LaHfPd6 in P4/mmm; r2SCAN; quadrupole coupling size (Hf) 268 MHz; highest NQR line (Hf) 57.4 MHz
Rb2NbOCl5 in I4mm; HSE06; theoretical band gap 3.20 eV